Simulation summary

HfPt3Se8, free-standing 2D crystal, +0.8% in-plane biaxial strain by GFN1-xTB (tight binding) → strain-induced change in total energy 1.031 meV per atom, mean in-plane stress (σxx + σyy)/2 (negative in compression) 0.508 N/m
KInSn (#216) by DFT (PBE) (remark: without LO-TO splitting) → highest Γ-point phonon frequency 151 cm^-1
W2SO9 (#65), at 6 gigapascals by BLYP → density of electronic states g(E) within roughly 0.4 eV on either side of the Fermi level 0.205 states/eV per atom
GeSiO4 (#216) by HSE06@PBE → theoretical smallest direct gap 6.203 eV
zinc-blende magnesium sulfide by HSE03 → theoretical bandgap 4.30 eV
kyanite (Al2SiO5) by DFT (r2SCAN) → theoretical smallest direct gap 6.323 eV; vs lab value: band gap 9.4 eV (kyanite, 300 K, normal-incidence specular reflectance)
CdPb3O4, free-standing 2D crystal by GLLB-SC → theoretical bandgap 3.26 eV
NiW2 (#225), using the NiCu2 cell parameters by AM05 → theoretical bandgap 0.00 eV